When monoclinic Ga1 Pt2 Si1 (space group P2_1/m, monoclinic) is calculated with MACE-MPA-0 (machine-learned potential), the volume is 15.8 Å³ per atom. We ran r2SCAN on HfTi3Ge4 (space group Pmmm) and found that its volume is 16.7 Å³ per atom. We ran r2SCAN on rhombohedral Cs1 F6 Ir1 (space group R-3m, rhombohedral) (uniaxial [0001] strain of +1.5%) and found that its volume is 18.5 Å³ per atom. When Ni4V2Ge5 (space group Ibam) is calculated with PET-OMat-S (machine-learned potential), the volume is 13.9 Å³ per atom.